DFT (r2SCAN) run on pentatitanium trisilicide (P63/mcm, #193), gallium diffusion via vacancies, replacing titanium, with a titanium-site vacancy as its partner finished: m_Ga at the TS = 0 μB, transition-state relaxation volume = 2.2 Å3, nearest gallium-silicon distance at the transition state = 2.54 Å, nearest gallium-titanium distance at the transition state = 2.72 Å
RPBE//rev-vdW-DF2 run on reaction Si3H8* → SiH3SiH2* + SiH3* on Si-terminated CoSi2(111) precovered with 1.3 iPr-amd per nm², 1.49 nm² cell, iPr-amd: N,N'-diisopropylacetamidinate (remark: a lower path, on which other bonds change too, may exist; only an estimate, as no saddle converged) finished: reverse reaction barrier with respect to separately adsorbed products = 1.48 eV, TS energy vs. gas-phase reactant = 1.87 eV
DD-RSH-CAM run on BiSbTe3 (P2/m), Ge on Bi's site, an ordered alloy (remark: this method missed its lab check) finished: most positive stable charge state = 0.00 e, lowest thermodynamically stable charge state = -1 e
rev-vdW-DF2 run on RhH(CO)4* on H-precovered Rh(111), 9.9 H nm⁻², simulation cell of 1.01 nm² in the surface plane (remark: this method missed its lab check on clean surfaces; an adsorbed state may be short-lived; it may split as it lands) finished: binding energy to the surface (negative if bound) = -3.42 eV
rev-vdW-DF2 run on (101)-oriented alpha-cristobalite SiO2 with 4.9 Q3 Si-OH surface sites per nm², band of the bend of OH bonded to Hf and Zr (mixed with the Zr-O stretch of OH bonded to Hf and Zr; torsion of OH bonded to Si; the 2nd highest in wavenumber of 3 such; one mode per cell) at the reacting site after the step Zr-O-H* + HfCl4 → Zr-O-HfCl3* + HCl (earlier: ZrCl4 binds at O-H and loses Cl as HCl, then H2O replaces the grafted group's Cl with OH, releasing HCl (three times)), lateral cell size 1.6 nm² (remark: such values missed their lab check in r2SCAN+rVV10; the product may have lower forms; less sure, as it couples to atoms that were held) finished: wave number (harmonic) = 516 cm-1
r2SCAN-D4//ωB97X-D3(BJ) run on gas-phase Cu(Me-amd) + NH2 -> Cu(CH3NC(CH3)NCH2) + NH3, Me-amd: N,N'-dimethylacetamidinate (remark: the same calculation in ωB97M-V missed its lab check on activation energies; the saddle lies below the separated products) finished: Δ‡H at 298 K (doublet PES, referenced to separated reactants) = -173.9 kJ/mol
PBE0-D4//rev-vdW-DF2 run on solid Mn(tmeda)(C4H14NSi2)2 (C4H14NSi2 has SMILES C[SiH](C)[N-][SiH](C)C), molecular crystal, space group P21/c, 4 formula units per primitive cell (remark: the same calculation in rev-vdW-DF2 missed its lab check on differences between like compounds) finished: static sublimation energy without vibrational contributions = 126.2 kJ/mol, approximate solid-to-gas enthalpy change at 298 K (static energy change − 2RT) = 121.2 kJ/mol, static sublimation energy (D4 dispersion term only) = 132.9 kJ/mol
hybrid DFT (HSE06) run on an O vacancy with added 2 H near the interface of HfO2 on Ge(001), 0.4 Å into the amorphous HfO2 from interface 1, the upper (001) face of Ge against HfO2 (remark: one site in one model; includes a wider rearrangement of the stack; the carrier is trapped on other atoms nearby; not checked against measurements) finished: Eb relative to 2 free H atoms (positive if bound), at fixed charge q = +1 = 5.89 eV